Simulation summary

| crystal | space group | system | method | calculated bandgap [eV] |
|---|---|---|---|---|
| AgF₂ | - | 2D form | DFT (LDA) | 0.00 |
| Sc₂AlPAs₂ | P-6m2 | - | DFT-PBE | 0.27 |
| GaAlB2N4 | P3m1 | at 4 GPa | PBE+D3(BJ) | 0.00 |
| Al2CO | R3m | - | DFT-PBE | 0.00 |